First-principles data

[r2SCAN+D3(BJ)] HfSeTe (#6), two-dimensional (2D) nanosheet, number of layers: 2: mean NN distance = 2.738 Å, separation of the outermost nuclei along the surface normal = 10.20 Å, avg. interlayer spacing = 6.587 Å
[HISS] Zn7MgSe2Te6 (#1): theoretical widest band gap in the vicinity of the Fermi level = 2.415 eV, theoretical gap between the highest occupied and lowest unoccupied levels = 2.415 eV
[r2SCAN+rVV10] FeRhPdZn (F-43m), (110) surface, 8.4 Å film: net magnetization = 1.03 μB per atom
[M06-SX] sodium bifluoride (#58), v_H^{×}, 32-atom simulation cell (remark: doubtful): theoretical widest band gap in the vicinity of the Fermi level = 5.096 eV
[DFT (PBEsol)] Zn3Pd5Sr4 (#187), In_Zn (site 2 of 2), 1 out of 9: DOS within ~0.4 eV of EF = 0.402 states/eV per atom
[r2SCAN+rVV10] Cr2SrBa2O8 (#160), v_Cr^{×} (site 1 of 2), 26-atom supercell, referenced to the pure elements: energy of formation = 11.68 eV
[DFT (PBEsol)] Y3SbO6 (#148): conduction-band effective mass = 2.73 m_0
[DFT (PBEsol)] Pt2ZrMg3 (110) surface (#26), thickness t = 3.7 Å: theoretical band gap = 0.00 eV